Calculated properties

Compound  Space group  Method  Result
Li2YScO4  No. 13  DD-r2SCANH with spin-orbit coupling  calculated band gap 7.37 eV
Ba2BeBiN  No. 63  r2SCAN+rVV10  volume per atom 31.8 Å^3/atom
CrTiO4  No. 13  GGA-PBE  maximum atomic magnetic moment μ_max 1.66 μ_B; magnetization 0.35 T; Fermi-level spin polarization magnitude 100 %; ferromagnetic stabilization energy relative to the lowest competing magnetic order 19 meV per magnetic atom
MnPa2O6  Immm  r2SCAN+rVV10  ΔEf -3.50 eV/atom